NdZnSbO [No. 129], temperature: 600, doping: 20 by r2SCAN => transport effective mass of electrons for n = 10²⁰ cm⁻³ at 600 K 0.26 m_e, n-type Nv*K* at 600 K and a carrier density of 10²⁰ cm⁻³ 1.6, best-axis power factor S²σ at optimal electron doping at 600 K for a relaxation time of 10 fs 15.2 μW/(cm K²), p-type conductivity mass at 600 K and a doping level of 10²⁰ cm⁻³ 0.48 m_e, complexity factor Nv*K* at a hole doping level of 10²⁰ cm⁻³ and T = 600 K 3.2, p-type PF_max (best axis, 600 K, τ = 10 fs) 55.0 μW/(cm K²)
PtInAl [No. 129] by r2SCAN => bandwidth of hyperbolic dispersion 0.00 eV, chroma C* 34, CIELAB L* 89, color coordinate a* -3, CIELAB b* 34, lowest of the three principal plasma energies 7.39 eV
LaMgSnH [No. 187] by r2SCAN => calculated Kane energy parameter of the lowest vertical band-to-band transition 0.30 eV
La2Cd3Sn [No. 156] by PBEsol => room-temperature resistivity 53.1 micro-ohm cm
Rb3CuS2 [R-3c] by r2SCAN+rVV10 => calculated density 3.17 g/cm3, energy above the lowest-energy combination of other phases -32 meV atom⁻¹, cohesive energy Ec 3.19 eV atom⁻¹
RbTiF5 [No. 51] by r2SCAN => formation energy -3.55 eV atom⁻¹
MgGa2Br8 [No. 119] by r2SCAN+rVV10 => calculated density 3.77 g/cm3, energy above the lowest-energy combination of other phases 55 meV atom⁻¹, cohesive energy Ec 2.88 eV atom⁻¹
LiMgN [F-43m], Al on Mg's site by HSE06 => HSE06 defect acceptor level above the VBM 3.53 eV
VReO6 [P1] by r2SCANh => formation energy -1.95 eV atom⁻¹
NaBiF6 [No. 148] by HSE06 => calculated smallest direct band-gap energy Eg,dir 5.39 eV
γ-LiFeO2 by r2SCAN+U => average volume per atom 8.9 Å3/atom
SrHg2Sn2 [No. 12] by r2SCAN, for the best-conducting or the mean polarisation => Epl of the lowest plasmon mode (best-conducting or average polarization) 10.85 eV
LaCuBeSi2 [No. 119] by r2SCAN => average volume per atom 16.5 Å3/atom
ZnGeP2S6 [No. 146] by an independent-particle absorption spectrum (r2SCAN, shifted to HSE06's gap) => birefringence at 589 nm 0.491, n(589 nm) 2.80, calculated optical absorption edge minus bandgap 0.57 eV
Cr2S2ICl [No. 25] by r2SCAN+rVV10 => electron effective mass 0.66 m_e
PbLaO2Cl [C2/m] by r2SCAN => calculated density 6.77 g/cm3, cohesive energy Ec 5.31 eV atom⁻¹